## ordered Hf0.5Ti0.5O2 (I-4m2), neutral V_Hf center, 30-atom cell, from the pure elements
GGA-PBEsol results
defect formation enthalpy ΔHf: 17.10 eV

## ordered Li2S0.5Se0.5 (R-3m), (11-20) slab, 10.4 Å film
DFT-LDA results
ionization energy: 5.48 eV

## GaIn2As3 (Imm2), (100) slab, 8.5 Å film
DFT-LDA results
E_vac − E_CBM: 4.37 eV

## antifluorite K2O, (110) slab, 6.7 Å film
HSE results
E_vac − E_CBM: 1.37 eV